First-principles data

According to Meep, on r2SCAN with the gap of HSE06, LaInSn3Se5 in R3m (gap: HSE06, wavelength: 413, period: 113, width: 34, height: 170) has a wire-grid PER at 413 nm of 52.3 dB and a transmittance of the wire-grid polariser at a wavelength of 413 nm of 59 %.